With GW (G₀W₀@LDA), we obtain for LiCaBr3 in Pm-3m a calculated band-gap energy of 4.95 eV.
With LAK, we obtain for Nb2CAl in P63/mmc (on the lattice of Nb2CSn) a D(E) averaged from about 0.2 eV below to about 0.2 eV above EF of 0.460 states/eV per atom.
Calculations on TiMo3Te8 in Imm2 with rev-vdW-DF2 yield a mass per unit volume of 7.372 g/cm^3, an average nearest-neighbor distance ⟨dNN⟩ of 2.737 Å, a lattice parameter a of 3.569 Å, a unit-cell parameter b of 27.54 Å, a c of 6.219 Å and a mean distance d_avg of the 6 nearest atoms from the Ti site of 2.762 Å.
With LAK, we obtain for VMoN2 in P63/mmc (+1.6% biaxial strain in the (0001) plane) a D(E) averaged from about 0.2 eV below to about 0.2 eV above EF of 0.296 states/eV per atom.
With rSCAN, we obtain for a 2D slab of ordered W0.5Mo0.5S1.25Se0.75 (remark: doubtful) a valence band maximum below the vacuum level of 5.73 eV.
Calculations on BAlAsSb in Pmm2 with PBEsol yield a modulus of rigidity (Hill average) of 47.29 GPa and a Young's modulus (Voigt–Reuss–Hill average) of 118.6 GPa.
Calculations on TaTi3Si4 in Pmmm (+0.8% biaxial strain in the (001) plane) with PET-OMAD-S (machine-learned potential) yield a cell volume per atom of 14.7 Å³/atom.
With LDA (VWN), we obtain for Sb2S3 in C2/m (-3% uniaxial strain along [100]) a calculated minimum direct energy gap of 0.831 eV. In experiments on unstrained Sb2S3 (Pnma), the smallest direct gap is 1.72 eV (single crystal, optical absorption).
Calculations on ordered Ga0.375Al0.625N in P3m1 (P3m1 order with 38% unlike pairs) with PBEsol yield a lattice parameter a of 3.138 Å, a c of 20.27 Å, a mass per unit volume of 4.381 g/cm^3 and an average nearest-neighbor distance ⟨dNN⟩ of 1.905 Å.
Calculations on ordered ZnS0.5Se0.5 in P3m1 with PET-MAD-S 1.6 (machine-learned potential) yield a lowest optical phonon frequency at Γ (imaginary shown as negative) of 62.23 cm-1.
Calculations on Na4TeO5 in P-1 (-3.6% biaxial strain in the (100) plane, other dimensions held) with PBE0@PBE yield a calculated minimum direct energy gap of 4.788 eV.
Calculations on Ge3C in P-4m2 with PET-OMat-S (machine-learned potential) yield a bulk modulus B of 92 GPa.
Calculations on rocksalt HfC in Fm-3m with PBE yield a bulk modulus B of 241 GPa. As measured, it has a bulk modulus of 242 GPa (B1 NaCl, 298 K).
With rigid-ion Morse (force field), we obtain for ordered Sn0.5Si0.5O2 in P21 (remark: doubtful: it relaxed to a cell whose proportions differ from the given one's by over 8%) a cell volume per atom of 14.5 Å³/atom.
With PBE, we obtain for HfMoO5 in Pm a lowest optical phonon frequency at Γ (imaginary shown as negative) of -277.0 cm-1.
With revPBE, we obtain for CaSO4 in F-43m a calculated band-gap energy of 5.05 eV.